1. oxygen vacancy with 2 incorporated hydrogen atoms near the interface of monoclinic HfO₂(001) on amorphous SiO₂, 2.0 Å deep in a-SiO₂, measured from interface 1: HISS (remark: one site in one model; a metastable level in HSE06; the passivant doesn't stay bonded at the defect; the same calculation in HSE06 missed its lab check) transition level above valence band of monoclinic HfO2 (+4/+3) 4.52 eV, transition level above valence band of monoclinic HfO2 (+3/+2) 1.49 eV